Simulation summary

tetragonal BeCuAgSiS<sub>4</sub> (space group I-4, #82)
functional: PBEsol+D3
remark: doubtful: it includes the strain energy of another functional's geometry
energy relative to the composition-weighted average of BeCu<sub>2</sub>SiS<sub>4</sub> and BeAg<sub>2</sub>SiS<sub>4</sub> in their I-42m forms: -9.867 meV/atom